Formula; Space group; Theory; Energy of formation [eV per atom]
orthorhombic Hf₂Ge₃Te; Cmcm, orthorhombic; r²SCAN+rVV10; -0.65